According to transition-state theory on rev-vdW-DF2//r2SCAN+rVV10, the reaction Hf(MeCp)2Me(OMe) → Hf(MeCp)2(OMe)* + Me* (Hf(MeCp)2Me(OMe) = methoxo(methyl)bis(methylcyclopentadienyl)hafnium) on pristine Mo(110) (1.12 nm² cell, gas at 10 Pa) (remark: this method missed its lab check on sticking probabilities; crowded by its periodic images; the adsorbed molecule has a nearly broken bond; with estimated vibrations) has a log10(net TOF / s⁻¹) at 150 °C, without competing reactions of 1.2, a log10(net TOF / s⁻¹) at 250 °C, without competing reactions of 3.3, a log10(net TOF / s⁻¹) at 350 °C, without competing reactions of 4.0 and a log10(net TOF / s⁻¹) at 450 °C, without competing reactions of 4.0. According to HSE06-D3//r2SCAN+rVV10, ZrCp(NMe2)3 adsorbed on Si(100)-(2×1), with one OH and one H on each dimer, and every OH on the same side of the row (coverage 0.85 per nm², reacted: ZrC11H24N3 (with H from the surface, on O)) (remark: not checked against measurements; other products may be lower) has an adsorption energy of the reacted state relative to the gas-phase molecule (negative if exothermic) of -2.53 eV. At the r2SCAN+rVV10//rev-vdW-DF2 level, Ir(cyclo-CCHCHCHCH)(C2H4)2 adsorbed on the Ir(211) surface (remark: the same calculation in rev-vdW-DF2 missed its lab check) shows an energy of formation from Ir(s), CH4(g) and H2(g) of 6.38 eV. At the PBEsol ΔSCF on r2SCAN+rVV10 geometries level, a C atom (in C7H11Ru; bonded to H, 2 C and Ru) of the adsorbed product of the step O-H* + Ru(EtCp)(dmpd) → O-Ru(dmpd)* + EtCpH (dmpd = 2,4-dimethylpentadienyl) on (101) surface of α-cristobalite SiO2 with a single-silanol density of 4.9 nm⁻² (coverage 0.61 per nm²) (remark: its lab check passed, but had no case like this; the product may have lower forms) shows an E_B(C 1s) (adsorbate-free surface E_vac = 0, calibrated to one experimental line) of 290.66 eV. According to B2GP-PLYP-D3(BJ)//ωB97X-D3(BJ), the gas-phase dissociation YCp → Y + Cp (remark: not checked against measurements; a ground state's spin is unsure; an atom's spin-orbit lowering may be too small) has a bond dissociation energy at 0 K of 4.22 eV. According to r2SCAN-D4/SMD//B3LYP-D4, aqueous-phase Si–O bond scission in the SiO2 cluster model Si(OH)2F-OSiH3 by HF in the presence of H3PO4 (3 further explicit waters, etchant at 1 mol/L, its parts already together, associative path) (remark: this method missed its lab check) has a Gibbs energy change ΔG for forming the prereaction complex from the separated reactants at 25 °C of 11.8 kJ/mol, a G(TS1) − G(separated reactants) for Si–F formation at 25 °C of 36.2 kJ/mol, a G(first intermediate, adduct) − G(separated reactants) at 25 °C of 14.0 kJ/mol, a ΔG‡(TS2, H transfer) measured from the separated reactants at 25 °C of 26.9 kJ/mol, a free energy of intermediate 2 (an adduct) with respect to the isolated reactants at 25 °C of 22.4 kJ/mol and a Gibbs free energy of the product complex relative to the separated reactants at 25 °C of 16.9 kJ/mol. At the r²SCAN level, an O atom (bonded to 2 In and 2 Zn at 1.92 to 2.30 Å) in amorphous InGaZnO4 (cooled at 270 K/ps) (defect-free, quenched sample 3) (remark: such values missed their lab check; a learned potential made the glass) shows a ¹⁷O quadrupole coupling constant (C_Q) of 0.88 MHz and a quadrupole asymmetry parameter η of 0.83. According to HSE06 on r2SCAN+rVV10 geometries, the ilmenite phase of PbZrO3 (stress-free) (remark: not checked against measurements; the ilmenite-type cell's phonons weren't tested) has an E − E_perovskite of 90.5 meV per formula unit.